Computed values

U2Co3Si (P63/mmc, #194), (0001) biaxial strain, ε = +1.2%
functional: BEEF-vdW
mean density of states in a window of roughly ±0.4 eV centred on E_F: 1.481 states/eV per atom
spin polarisation of the electronic states near the Fermi level: 23.13 %
largest local magnetic moment (spin contribution): 0.903 μ_B

MnSiN2 (R-3m, #166)
functional: vdW-DF-C09
remark: not the ground state
mean density of states in a window of roughly ±0.4 eV centred on E_F: 0.462 states/eV per atom
largest local magnetic moment (spin contribution): 2.527 μ_B

Ti17O47 (P2/m, #10)
functional: PBEsol
mean density of states in a window of roughly ±0.4 eV centred on E_F: 0.489 states/eV per atom
spin polarisation of the electronic states near the Fermi level: -73.78 %
largest local magnetic moment (spin contribution): 0.903 μ_B

Cr2B (Fddd, #70)
functional: r2SCAN
mean density of states in a window of roughly ±0.4 eV centred on E_F: 0.753 states/eV per atom

Ta2Ni3PdAu2 (I212121, #24)
functional: r2SCAN+rVV10
mean density of states in a window of roughly ±0.4 eV centred on E_F: 0.633 states/eV per atom

La9Co2Sn3 (P-3m1, #164)
functional: BLYP
mean density of states in a window of roughly ±0.4 eV centred on E_F: 0.905 states/eV per atom

Co2AlSi (Fm-3m, #225), in the ferromagnetic phase
functional: r2SCAN
mean density of states in a window of roughly ±0.4 eV centred on E_F: 0.266 states/eV per atom
spin polarisation of the electronic states near the Fermi level: 54.03 %
Hill-averaged shear modulus G_H: 122.7 GPa
VRH Young's modulus: 310.4 GPa
elastic stiffness c11: 347.2 GPa
elastic stiffness c12: 157.3 GPa

CoSe (Fm-3m, #225)
functional: PBEsol
mean density of states in a window of roughly ±0.4 eV centred on E_F: 1.407 states/eV per atom
max. Γ phonon freq. (computed cell): 191.9 1/cm

Sn3Si5C6Ge2 (P3m1, #156)
functional: vdW-DF-cx
mean density of states in a window of roughly ±0.4 eV centred on E_F: 0.137 states/eV per atom

SrMg2Ir4Si4 (I-42m, #121), under an applied pressure of 5 GPa
functional: rev-vdW-DF2
mean density of states in a window of roughly ±0.4 eV centred on E_F: 0.372 states/eV per atom

MnPd3Ag4 (Immm, #71), AFM stacking of FM (110) layers
functional: PBEsol
mean density of states in a window of roughly ±0.4 eV centred on E_F: 0.361 states/eV per atom
largest local magnetic moment (spin contribution): 3.977 μ_B
E − E_FM (FM-initialized reference): 29.51 meV per Mn atom

Cd3Y4Fe2 (P2/m), spins alternating (010) planes
functional: r2SCAN
mean density of states in a window of roughly ±0.4 eV centred on E_F: 0.768 states/eV per atom
largest local magnetic moment (spin contribution): 1.951 μ_B

V2Sn3S2Se8 (P3m1, #156)
functional: r2SCAN+rVV10
mean density of states in a window of roughly ±0.4 eV centred on E_F: 0.360 states/eV per atom
spin polarisation of the electronic states near the Fermi level: 72.37 %
largest local magnetic moment (spin contribution): 1.516 μ_B

cubic NiO
functional: LDA
remark: doubtful
mean density of states in a window of roughly ±0.4 eV centred on E_F: 1.037 states/eV per atom
largest local magnetic moment (spin contribution): 0.221 μ_B
observed: ordered moment = 2 μB (rock salt, for Ni)

CoRuAg14 (Cmmm)
functional: PBEsol
mean density of states in a window of roughly ±0.4 eV centred on E_F: 0.614 states/eV per atom
spin polarisation of the electronic states near the Fermi level: -33.01 %
largest local magnetic moment (spin contribution): 1.759 μ_B

Sc2Fe2CSn2 (C2/m, #12), in the ferromagnetic phase
functional: LAK
mean density of states in a window of roughly ±0.4 eV centred on E_F: 0.373 states/eV per atom
spin polarisation of the electronic states near the Fermi level: -13.46 %
largest local magnetic moment (spin contribution): 2.860 μ_B

Ca3V2O7 (I4/mmm, #139)
functional: TASK
mean density of states in a window of roughly ±0.4 eV centred on E_F: 0.285 states/eV per atom

C4N5S3 (P-1, #2), under an applied pressure of 1 GPa
functional: r2SCAN-L
mean density of states in a window of roughly ±0.4 eV centred on E_F: 0.177 states/eV per atom

CrRhPtPd (P4mm, #99), (100) biaxial strain, ε = +3%
functional: vdW-DF-cx
mean density of states in a window of roughly ±0.4 eV centred on E_F: 1.073 states/eV per atom
largest local magnetic moment (spin contribution): 2.325 μ_B

TaMo3Se6Te2 (Cm, #8), +2% uniaxial deformation along [100], cell otherwise fixed
functional: HSE06+D3(BJ)
mean density of states in a window of roughly ±0.4 eV centred on E_F: 0.305 states/eV per atom

Ca4MgZn3Ge4 (Imm2, #44)
functional: r2SCAN
mean density of states in a window of roughly ±0.4 eV centred on E_F: 0.127 states/eV per atom

Cu2GeS3 (Cm, #8), chemically ordered, Imm2
functional: r2SCAN
mean density of states in a window of roughly ±0.4 eV centred on E_F: 0.109 states/eV per atom

Pd3Mg7 (Im-3m, #229)
functional: AM05
remark: doubtful
mean density of states in a window of roughly ±0.4 eV centred on E_F: 0.364 states/eV per atom

HfB12 (Fm-3m, #225)
functional: BEEF-vdW
mean density of states in a window of roughly ±0.4 eV centred on E_F: 0.099 states/eV per atom
Hill-averaged shear modulus G_H: 206.3 GPa
VRH Young's modulus: 480.3 GPa
elastic stiffness c11: 437.2 GPa
elastic stiffness c12: 139.0 GPa
elastic stiffness c44: 256.3 GPa